{"formula": "ZrSiO4", "sg": "Cmmm", "xc": "GW (G₀W₀@PBE)", "computed Eg^dir [eV]": 3.215}
{"formula": "BiSbSeTe2", "sg": "Imm2", "case": "uniaxial strain ∥ [100]: +2.25%, transverse dimensions constant", "xc": "DFT-PBE", "DOS within ~0.2 eV of EF [states/eV per atom]": 0.649, "elastic strain energy [meV per atom]": 2.639, "uniaxial stress σ (positive in tension) [GPa]": 1.280}
{"formula": "In4Al2As3Sb3", "sg": "Amm2", "case": "at 3 GPa", "xc": "DFT-r2SCAN", "unit-cell parameter a [Å]": 16.41, "b [Å]": 5.502, "c-axis lattice parameter [Å]": 6.244, "ρ [g cm⁻³]": 6.501, "mean nearest-neighbor separation [Å]": 2.684, "⟨d⟩ from the Al site to its 5 NNs [Å]": 2.735}
{"formula": "SnSi3CGe3", "sg": "Cm", "case": "+0.75% equibiaxial strain in (010)", "xc": "GFN1-xTB (tight binding)", "DOS within ~0.2 eV of EF [states/eV per atom]": 0.129, "elastic strain energy [meV per atom]": 1.118, "average in-plane stress (tensile positive) [GPa]": 1.136}